Computed values

Task: estimate the HSE06 result for interstitial H near the interface of Al2O3 on cation-terminated In0.5Ga0.5As(001) (0.6 Å into the amorphous Al2O3 from interface 1, the upper cation-terminated (001) face of In0.5Ga0.5As against Al2O3, bonded to 1 O at charge +1, bonded to 1 O at charge -1) (remark: one site in one model; one charge is only metastable; includes a wider rearrangement of the stack; the H stays a proton, with its electrons on the stack's own atoms; this method missed its lab check).
Answer: ε(+1/-1) − E_VBM, In0.5Ga0.5As 1.20 eV, CTL (+1/-1) depth below the In0.5Ga0.5As CBM -0.68 eV, +1/-1 trap level above the valence band edge of amorphous Al2O3 3.54 eV and conduction band minimum of amorphous Al2O3 minus the (+1/-1) charge transition level 1.90 eV

Task: estimate the r²SCAN+rVV10 result for an isolated slab with 6 metal-atom layers built from bulk P21/c HfO2 in the (001) orientation (1 Zr_Hf in a bare 2×1 cell of 53 Å², dopants in the first subsurface cation layer) (remark: not checked against measurements).
Answer: mean Zr ECoN 6.2, avg. bond length (Zr) 2.123 Å, average net Bader charge per Zr atom 2.67 e and mean per-bond change in bond vector at large distances from the dopants 0.00 Å

Q: What does binary-encounter-Bethe (BEB) theory on G0W0 levels//ωB97X-D3(BJ) give for gaseous InMe2(OSiMe3) (name: dimethyl(trimethylsiloxo)indium) (remark: not checked against measurements)?
A: The Maxwellian electron-impact ionization rate coefficient at T_e = 2 eV is 5.9e-16 m³/s, the Maxwellian electron-impact ionization rate coefficient at T_e = 3 eV is 5e-15 m³/s, the Maxwellian electron-impact ionization rate coefficient at T_e = 5 eV is 3.4e-14 m³/s and the Maxwellian electron-impact ionization rate coefficient at T_e = 10 eV is 1.8e-13 m³/s.

Task: estimate the GGA-PBEsol result for P21/c Hf0.5Zr0.5O2 with 12.5% of the cations replaced by Tm, charge-balanced by O vacancies at 3.12% site concentration (fully relaxed, single Hf14Zr14Tm4O62 SQS) (remark: not checked against measurements).
Answer: minimum pseudocubic lattice parameter 5.155 Å, second-longest pseudocubic lattice parameter 5.204 Å and longest edge of the pseudocubic cell 5.308 Å

Q: What does ωB97X-D3(BJ) give for the reactant complex (RC) for the ligand-exchange reaction Hf(CH3)Cl3 + Al(CH3)3 → Hf(CH3)2Cl2 + Al(CH3)2Cl in the gas phase (spin multiplicity 1)?
A: The aluminum–chlorine distance for the bond that the reaction forms is 4.21 Å and the Mayer bond index of the Al-Cl bond that the reaction creates is 0.00.

Q: What does PBEsol on HSE06 geometries give for the H-W pair (H_i–W_Hf) in monoclinic HfO2 in P21/c, no. 14 (charge -1, spin 1, about C1 symmetry, nucleus: O with 3 Hf at 2.07 to 2.16 Å and 1 W at 2.67 Å, 2.67 Å from the atom with the most spin)?
A: The isotropic part of the ¹⁷O hyperfine tensor is -20.0 MHz, the axial component of the ¹⁷O hyperfine tensor, (A∥ − A_iso)/2 is -3.18 MHz, the ¹⁷O C_Q is 0.34 MHz and the net spin within the atom's Voronoi cell is 0.067 electrons.

Q: What does RPBE//rev-vdW-DF2 give for the surface reaction HCOOH* → HCOO* + H* over Ru(0001) in the presence of 2.5 adsorbed acac groups per nm² (1.59 nm² cell, acac: acetylacetonate) (remark: any barrier to entering the layer is left out; the top lies below the separated reactants or products)?
A: The transition-state energy relative to the gas-phase reactant is 0.44 eV.

Task: estimate the HSE06 on r²SCAN geometries result for Ti_In at the In core of the 30° Shockley partial dislocation in InP in F-43m, no. 216 (Burgers vector 1/6⟨112⟩, line along ⟨110⟩, glide plane (111), core structure: glide set, with its core atoms paired along the line, one defect per 16.7 Å of line) (remark: the same calculation in r2SCAN missed its lab check in Si).
Answer: segregation energy to the dislocation for charge state 0, sign chosen so that positive means attraction 0.23 eV and segregation energy to the dislocation for charge state +1, sign chosen so that positive means attraction 0.50 eV

Task: estimate the LAK on r²SCAN geometries result for ZnTe (F-43m) with Cl replacing 3.12% of the Te atoms (5.6×10²⁰ cm⁻³) (regular array of uncharged dopant atoms, r2SCAN+rVV10-optimized cell of the undoped host, spin-orbit effects omitted) (remark: not checked against measurements; its carriers are neither clearly free nor bound).
Answer: energy separation of the L valley from the lowest conduction band minimum in the undoped crystal 0.255 eV

Task: estimate the TASK on r²SCAN geometries result for ZnTe (F-43m) with N replacing 1.56% of the Te atoms (2.8×10²⁰ cm⁻³) (regular array of uncharged dopant atoms, r2SCAN+rVV10-optimized cell of the undoped host, spin-orbit effects omitted) (remark: not checked against measurements).
Answer: hole Fermi energy measured down from the top of the valence band 0.097 eV

Q: What does GGA-PBEsol give for the band of the torsion of OH bonded to Si (one mode per cell) at the reacting site after the step O-Ru(C5H5)* + H2O + H2O → O-Ru(OH)* + CpH + H2O (earlier: RuCp2 binds at O-H and loses Cp as CpH) on α-cristobalite SiO2(101) surface with 4.9 single silanol groups per nm² (slab model with a cell area of 1.6 nm²) (remark: such values missed their lab check in r2SCAN+rVV10; the product may have lower forms)?
A: The wave number (harmonic) is 898 cm⁻¹.

Q: What does RPBE at r²SCAN's lattice give for the N-Al pair (N_i–Al_Ga) in wurtzite GaN (Cs geometry, charge q = +1)?
A: The N-N bond distance at the defect site is 1.275 Å and the mean separation of the defect's aluminum atom from 4 neighbouring nitrogen atoms is 1.867 Å.

Task: estimate the r²SCAN result for an O atom (bonded to 2 In and 1 Zn; 3.45 Å from the defect) at interstitial H (charge +1; as a hydroxyl; nearest metals In at 2.6 Å, Ga at 2.6 Å, In at 2.7 Å, In at 3.1 Å and In at 3.2 Å) in amorphous oxide with a metal composition of In:Ga:Zn = 2:1:3 (remark: not checked against measurements; a learned potential made the glass; includes a lasting rearrangement of the glass; without the cell's charged background, about 0.2 eV higher per unit of positive charge; with the core hole its sign may differ).
Answer: O 1s binding energy shift without final-state effects, relative to the O average in the defect-free film -0.33 eV and defect-induced initial-state shift in the O 1s binding energy of the same atom 0.03 eV

Q: What does r²SCAN+rVV10 on rev-vdW-DF2 geometries give for an ordered monolayer of the carboxylic acid C12H24O3 (R-COOH → RCOO* + H*, R = 11-hydroxyundecyl, H* on a surface anion) on unmodified ZrO2(-111) in the monoclinic phase (surface density 2.25 molecules per nm², 1 in each cell) (remark: not checked against measurements)?
A: The per-molecule reaction energy ΔE_r (from the uncoated surface and gaseous reactant, ΔE_r < 0 favorable) is -3.42 eV.

Task: estimate the r²SCAN result for a Fe interstitial defect in alpha-Al2O3 (ground-state configuration in each charge state) (remark: not checked against measurements).
Answer: Ω_rel for q = +1 with E_F at the valence-band maximum 12.0 Å3 and relaxation volume for q = +1, E_F at the CBM 19.9 Å3

Task: estimate the rev-vdW-DF2//r²SCAN+rVV10 result for the reaction WF5* → WF4* + F* (further dissociation; following WF6 → WF5* + F*; the grafted W is bonded to four Al of the surface) on clean (111) surface of Al (1.10 nm² simulation cell) (remark: not checked against measurements; the initial surface has a lower form; the starting surface has a lower form).
Answer: energy change of the reaction -0.45 eV